First-principles data

monoclinic strontium iron nitride (SrFeN2) (P21/c, no. 14), (001) slab, 12.3 Å thick / DFT-r2SCAN / mean distance to the nearest neighbour 1.940 Å / distance between the film's outermost nuclei 11.16 Å / shortest distance between two atoms 1.669 Å
monoclinic ordered SnSi0.5Ge0.5O3 (C2/m, no. 12) / DFT (LDA) (remark: doubtful: it includes the strain energy of another functional's geometry) / formation energy -1.95 eV/atom
CdBiSb (P1), neutral Cd vacancy (site 2 of 2), 36-atom cell / DFT-r2SCAN / mean outward shift of the defect site's first shell of neighbours -0.074 Å / largest shift of a host atom 0.406 Å
tetragonal ordered Ta0.5Nb2.5W(100) slab (I4/mmm, no. 139), 11.4 Å thick / DFT-PBEsol / density of states within about 0.2 eV of the Fermi level 1.040 states/eV per atom
hexagonal Fe3Pt intermetallic (P63/mmc, no. 194), (0001) slab, 10.6 Å thick / DFT-PBEsol / net magnetic moment 2.10 μB/atom
CsCl-type RhIn (Pm-3m, no. 221) / mBEEF / density of states within about 0.4 eV of the Fermi level 0.498 states/eV per atom
monoclinic ordered In0.25Ga0.375Al0.375P (Pm, no. 6), Cd-on-In substitution (site 1 of 2), 1/4 substitution / DFT-r2SCAN / lattice constant a 6.847 Å / lattice constant b 3.902 Å / lattice constant c 13.12 Å / mean distance from the doped site to its 4 nearest neighbours 2.519 Å / change in volume per atom -0.239 %
Y2CF2, (11-20)-cut slab, roughly 7 angstroms thick, using the ordered phase's crystallographic axes, outermost yttrium atoms replaced by scandium / HSEsol / electron affinity 1.81 eV